Computed values

- SnO2, sheet: GGA-PBE ionisation energy 8.33 eV
- GaSe, 2D form, +2% biaxial strain in its plane: LDA ionisation energy 5.94 eV